Computed values

At the transition-state theory on rev-vdW-DF2//r²SCAN+rVV10 level, the reaction SiH3CH3(g) → SiH2CH3* + H* (dissociative adsorption) at the two atoms of the upper terrace's last dimer (bare Si and bare Si) on clean, stepped (001) surface of silicon (2×1, SB steps, rebonded edge) (4.73 nm² cell) (remark: r2SCAN+rVV10 missed its lab check on barriers; the steps were kept buckled, though a level form with spins is lower in some methods) shows a log10 of the reaction rate per free site in s⁻¹ from the gas at 1 Torr and 400 °C of 2.1, a log10 of the reaction rate per free site in s⁻¹ from the gas at 1 Torr and 600 °C of 2.1, a log10 of the reaction rate per free site in s⁻¹ from the gas at 1 Torr and 800 °C of 2.2 and a log10 of the reaction rate per free site in s⁻¹ from the gas at 1 Torr and 1000 °C of 2.2. According to transition-state theory on HSE06-D3(BJ)//r²SCAN+rVV10, the etch step (*O)3SiF + CHF3(g) → (*O)2SiF2 + *OCHF2 (CHF3 breaking the Si-O back bond) on F-terminated α-cristobalite SiO₂(101) (4.9 F nm⁻²) (1.63 nm² cell) (remark: r2SCAN+rVV10 missed its lab check on barriers) has a log10 of the reaction rate per free site in s⁻¹ from the gas phase at 1 Torr and 25 °C of -47.1, a log10 of the reaction rate per free site in s⁻¹ from the gas phase at 1 Torr and 250 °C of -26.0, a log10 of the reaction rate per free site in s⁻¹ from the gas phase at 1 Torr and 600 °C of -14.6, a log10(k/s⁻¹) for barrier crossing from the adsorbed state at 25 °C of -39.3 and a log10(k/s⁻¹) for barrier crossing from the adsorbed state at 250 °C of -17.4.